[DFT (LDA)] Hf4InC2As in P-6m2: electronic density of states near the Fermi level (within about 0.2 eV) = 0.405 states/eV per atom
[AM05] HfTiGaC in P-3m1: electronic density of states near the Fermi level (within about 0.2 eV) = 0.322 states/eV per atom
[optB88-vdW] TaMo7 in I4/mmm: electronic density of states near the Fermi level (within about 0.2 eV) = 0.583 states/eV per atom
[DFT (PBEsol)] Nb2PdSi2 in Immm: electronic density of states near the Fermi level (within about 0.2 eV) = 0.337 states/eV per atom, Voigt–Reuss–Hill shear modulus = 113.0 GPa, Young's modulus (Voigt–Reuss–Hill average) = 287.1 GPa, Hill-averaged Poisson ratio = 0.271, aggregate compressional wave velocity V_P = 6.825 km/s, speed of sound (shear waves, polycrystal) = 3.827 km/s
[DFT (r2SCAN)] B11 TiAu: electronic density of states near the Fermi level (within about 0.2 eV) = 0.503 states/eV per atom, ⟨v_F⟩ = 4.439 10⁵ m/s
[DFT (r2SCAN)] Sr2Ni2GaGe in P4mm: electronic density of states near the Fermi level (within about 0.2 eV) = 0.759 states/eV per atom
[hybrid DFT (HSE06)] Zr2AlC MAX phase in P63/mmc: electronic density of states near the Fermi level (within about 0.2 eV) = 0.249 states/eV per atom
[DFT (r2SCAN)] CuZnGa in P-62m: electronic density of states near the Fermi level (within about 0.2 eV) = 0.204 states/eV per atom
[r2SCAN-L] Au2In2PbSb in R3m: electronic density of states near the Fermi level (within about 0.2 eV) = 0.386 states/eV per atom
[hybrid DFT (HSE06)] AuIn5 in P4/mmm: electronic density of states near the Fermi level (within about 0.2 eV) = 0.384 states/eV per atom
[DFT (r2SCAN)] NbMoN in P4/nmm, +2% biaxial strain in the (001) plane: electronic density of states near the Fermi level (within about 0.2 eV) = 0.339 states/eV per atom, energy difference ΔE with respect to the unstrained lattice = 19.80 meV atom⁻¹, ⟨σ_∥⟩ (tension positive) = 12.23 GPa
[optB88-vdW] Hf2Se3Te in P3m1, -1.5% uniaxial strain along [1-100]: electronic density of states near the Fermi level (within about 0.2 eV) = 0.190 states/eV per atom
[DFT (PBEsol)] CaRhN in P4/mmm: electronic density of states near the Fermi level (within about 0.2 eV) = 0.456 states/eV per atom, ⟨v_F⟩ = 6.357 10⁵ m/s, unscreened plasma energy averaged over polarisation directions = 5.831 eV, unscreened plasma energy in the basal plane = 2.781 eV, free-carrier plasma energy in the c direction = 9.303 eV, ρ_0λ averaged over transport directions = 10.29 10⁻¹⁶ Ω m²
[DFT (r2SCAN)] TiSiTaC3 in Imm2: electronic density of states near the Fermi level (within about 0.2 eV) = 0.245 states/eV per atom, unscreened plasma energy averaged over polarisation directions = 5.264 eV, ρ_0λ averaged over transport directions = 12.34 10⁻¹⁶ Ω m²
[DFT (PBEsol)] Hg3SnSeTe3 in P4/mmm: electronic density of states near the Fermi level (within about 0.2 eV) = 0.425 states/eV per atom, Voigt–Reuss–Hill shear modulus = 21.42 GPa, Young's modulus (Voigt–Reuss–Hill average) = 57.03 GPa, c11 = 80.27 GPa, c12 = 47.83 GPa, c13 = 35.98 GPa
[r2SCAN+rVV10] YCo2Sn in I4/mmm, on the lattice of YRh2Sn: electronic density of states near the Fermi level (within about 0.2 eV) = 1.074 states/eV per atom, ⟨v_F⟩ = 2.459 10⁵ m/s, spin polarization around the Fermi energy = -58.36 %, max. atomic spin moment m_s = 1.510 Bohr magnetons
[optB88-vdW] Au3InSnBi in R3, +5.4% shear strain between [11-20] and [1-100]: electronic density of states near the Fermi level (within about 0.2 eV) = 0.405 states/eV per atom
[r2SCAN+SOC] CaMgRh2Ge2 in P-3m1: electronic density of states near the Fermi level (within about 0.2 eV) = 0.535 states/eV per atom
[DFT (r2SCAN)] Nb2Pd2LiAg in Amm2: electronic density of states near the Fermi level (within about 0.2 eV) = 0.694 states/eV per atom
[r2SCAN+SOC] MnIrPtAu in Pmmm (remark: not the ground state): electronic density of states near the Fermi level (within about 0.2 eV) = 0.899 states/eV per atom, max. atomic spin moment m_s = 3.998 Bohr magnetons, max. abs. orbital moment on a single atom = 0.041 Bohr magnetons
[hybrid DFT (HSE06)] D022 Pd3In, +1% biaxial strain in the (110) plane: electronic density of states near the Fermi level (within about 0.2 eV) = 0.278 states/eV per atom, ⟨v_F⟩ = 9.261 10⁵ m/s, energy difference ΔE with respect to the unstrained lattice = 1.952 meV atom⁻¹, ⟨σ_∥⟩ (tension positive) = 1.890 GPa
[DFT (r2SCAN)] CuO in P4_2/mmc, -2.4% uniaxial strain along [100], other dimensions held: electronic density of states near the Fermi level (within about 0.2 eV) = 0.557 states/eV per atom, ⟨v_F⟩ = 2.941 10⁵ m/s, energy difference ΔE with respect to the unstrained lattice = 4.612 meV atom⁻¹, applied uniaxial stress (σ > 0 for tension) = -5.820 GPa
[LAK] Zr2CAs in P6_3/mmc, on the lattice of Ti2CAs: electronic density of states near the Fermi level (within about 0.2 eV) = 0.513 states/eV per atom
[hybrid DFT (HSE06)] TiMoSi2 in Pmm2: electronic density of states near the Fermi level (within about 0.2 eV) = 0.340 states/eV per atom, ⟨v_F⟩ = 6.528 10⁵ m/s